formula, system, functional, remark, ³³S NQCC [MHz]
m-HfO2, "complex formed by Nb on the Hf site and S on the O site, charge 0, spin 1/2, on the O site with 3 Hf at a mean 2.08 Å, about C1 symmetry, nucleus: S with 1 Nb at 2.31 Å and 2 Hf at 2.38 to 2.53 Å, part of the defect, 2.31 Å from the atom with the most spin", DD-PBE0 on HSE06 geometries, "the sign means little, as η is near 1", -7.33